Q: What does GGA-PBEsol give for Li$_8$PbO$_6$ (octalithium plumbate) in #148 (+0.8% uniaxial strain parallel to [0001]) (remark: doubtful)?
A: The hole mass (harmonic mean over directions) is 1.516 m_e.

Q: What does HSE06 hybrid DFT give for Sn$_5$SiC$_6$ in #157?
A: The calculated band gap is 2.38 eV.